First-principles data

Crystal; Space group; Theory; Density of states within about 0.4 eV of the Fermi level [states/eV per atom]
LaSc₃P₄; Cmmm; PBEsol; 0.168